Simulation summary

NiSe (nickel selenide) (P$\bar{3}$m1), neutral vacancy on the Ni sublattice, 36-atom cell, Ni-rich by MS1 (remark: doubtful: it includes the strain energy of another functional's geometry) => formation energy E$_{f}$ 0.94 eV
In3Ga5P7As (Cm), neutral P vacancy (site 4 of 7), 32-atom cell, from the pure elements by r2SCAN => formation energy E$_{f}$ 3.25 eV
CaLaPt$_{4}$Sn$_{2}$ (P$\bar{6}$m2), neutral Ca antisite on the La site, 32-atom cell, from the pure elements by r2SCAN => formation energy E$_{f}$ 0.79 eV
Hf$_{2}$RuRh (Fm$\bar{3}$m), neutral vacancy on the Ru sublattice, 32-atom cell, from the pure elements by PBEsol => formation energy E$_{f}$ 1.87 eV
YNiCu (Pmma), neutral Y vacancy, 24-atom cell, from the pure elements by SevenNet-0 (machine-learned potential) (remark: doubtful: it relaxed to a cell whose proportions differ from the given one's by over 8%) => formation energy E$_{f}$ 3.06 eV
ScInGaN$_{3}$ (Cm), neutral Sc antisite on the Ga site (site 1 of 2), 36-atom cell, from the pure elements by r2SCAN+D3(BJ)-ATM => formation energy E$_{f}$ -2.82 eV
Mg$_{3}$Au$_{2}$Zn$_{2}$ (Cmmm), neutral Au antisite on the Zn site, 28-atom cell, from the pure elements by rev-vdW-DF2 (remark: doubtful: it includes the strain energy of another functional's geometry) => formation energy E$_{f}$ -0.75 eV
Ta$_{2}$Sn$_{3}$SSe$_{9}$ (P1), neutral vacancy on the Se sublattice (site 5 of 9), 30-atom cell, from the pure elements by rVV10 => formation energy E$_{f}$ 1.07 eV
NaRhSe2 (R-3m), neutral Rh-on-Se antisite, 28-atom cell, from the pure elements by vdW-DF2 (remark: doubtful: it includes the strain energy of another functional's geometry) => formation energy E$_{f}$ 2.51 eV
MoIrSi (Pnma), neutral Mo antisite on the Ir site, 24-atom cell, from the pure elements by revTPSS (remark: doubtful: it includes the strain energy of another functional's geometry) => formation energy E$_{f}$ 1.50 eV
K$_{4}$Cu$_{2}$AsSb (Amm2), neutral vacancy on the K sublattice (site 2 of 2), 32-atom cell, from the pure elements by SOGGA (remark: doubtful: it includes the strain energy of another functional's geometry) => formation energy E$_{f}$ 1.42 eV
TaRuRh$_{2}$ (P4/mmm), neutral Rh antisite on the Ta site, 32-atom cell, from the pure elements by r2SCAN => formation energy E$_{f}$ 2.75 eV
LaNi$_{3}$Cu (Imma), neutral vacancy on the Ni sublattice (6-fold site), 30-atom cell, from the pure elements by MACE-MPA-0 (machine-learned potential) => formation energy E$_{f}$ 0.96 eV
KFeMo$_{2}$O$_{8}$ (P$\bar{3}$m1), neutral interstitial K, 36-atom cell, from the pure elements by r2SCAN+rVV10 => formation energy E$_{f}$ -2.59 eV
Ti$_{4}$GaAlN$_{2}$ (P$\bar{6}$m2), neutral vacancy on the Ti sublattice (site 2 of 2), 32-atom cell, from the pure elements by PBEsol => formation energy E$_{f}$ 3.68 eV
MgLaSn (P31m), neutral La vacancy, 27-atom cell, from the pure elements by optB88-vdW (remark: doubtful: it includes the strain energy of another functional's geometry) => formation energy E$_{f}$ 1.76 eV
In$_{2}$AlSb$_{3}$ (Pmmn), neutral interstitial F atom, 24-atom cell, from the pure elements by r2SCAN (remark: doubtful: it includes the strain energy of another functional's geometry) => formation energy E$_{f}$ -3.49 eV
GaSb (gallium antimonide) (R$\bar{3}$m), neutral vacancy on the Sb sublattice, 28-atom cell, Ga-rich by PBEsol => formation energy E$_{f}$ 2.09 eV
Sn$_{3}$GeSSe$_{7}$ (P3m1), neutral S antisite on the Sn site (site 3 of 3), 48-atom cell, from the pure elements by HSE06+D3(BJ) (remark: doubtful: it includes the strain energy of another functional's geometry) => formation energy E$_{f}$ 2.94 eV
IrRh (P4/mmm), neutral interstitial B atom, 32-atom cell, Ir-rich by PET-MAD-S 1.6 (machine-learned potential) => formation energy E$_{f}$ 0.19 eV
YCo$_{3}$Cu$_{2}$ (P6/mmm), neutral vacancy on the Y sublattice, 36-atom cell, from the pure elements by BEEF-vdW (remark: doubtful: it includes the strain energy of another functional's geometry) => formation energy E$_{f}$ 3.72 eV
LaSc2BiO6 (Pmm2), neutral Sc vacancy, 30-atom cell, from the pure elements by HSE06 => formation energy E$_{f}$ 12.72 eV
FeCoGaSi (F$\bar{4}$3m), neutral vacancy on the Ga sublattice, 32-atom cell, from the pure elements by MACE-MPA-0 (machine-learned potential) => formation energy E$_{f}$ 1.06 eV
TaPt9Cu2 (P4/mmm), neutral Cu vacancy, 24-atom cell, from the pure elements by r2SCAN => formation energy E$_{f}$ 1.02 eV
AgNiTe$_{2}$ (R$\bar{3}$m), neutral vacancy on the Te sublattice, 28-atom cell, from the pure elements by PBEsol => formation energy E$_{f}$ 1.31 eV
Sc$_{10}$Sb$_{3}$As$_{3}$ (P$\bar{6}$2m), neutral Sc antisite on the Sb site, 32-atom cell, from the pure elements by PBEsol => formation energy E$_{f}$ 3.68 eV
La$_{2}$Ni$_{4}$P$_{3}$ (I$\bar{4}$m2), neutral vacancy on the P sublattice (6-fold site), 36-atom cell, from the pure elements by HSE06 (remark: doubtful: it includes the strain energy of another functional's geometry) => formation energy E$_{f}$ 3.81 eV
TiNb$_{2}$As (P1), neutral vacancy on the Ti sublattice, 32-atom cell, from the pure elements by PET-OMat-S (machine-learned potential) => formation energy E$_{f}$ 2.54 eV
Cd$_{4}$Hg$_{2}$S$_{5}$Te (C222), neutral interstitial F atom, 24-atom cell, from the pure elements by PET-MAD-S 1.6 (machine-learned potential) => formation energy E$_{f}$ -2.29 eV
Sc7Ge2Te2 (Imm2), neutral Te vacancy (7-fold site), 33-atom cell, from the pure elements by HSE06 (remark: doubtful: it includes the strain energy of another functional's geometry) => formation energy E$_{f}$ 3.78 eV
Ag4GaSn (C2/m), neutral B interstitial, 24-atom cell, from the pure elements by LDA (remark: doubtful: it includes the strain energy of another functional's geometry) => formation energy E$_{f}$ 1.75 eV
CsMnTe2 (P-1), neutral Li interstitial, 32-atom cell, from the pure elements by LDA (remark: doubtful: it includes the strain energy of another functional's geometry) => formation energy E$_{f}$ -1.01 eV